Calculated properties

rhombohedral Ag7TaO6 [#146]; HSE06; calculated band gap: 1.54 eV
tetragonal Be2SnSiAs4 [#82], -0.8% isotropic strain within the (110) plane; HSE06; calculated band gap: 1.26 eV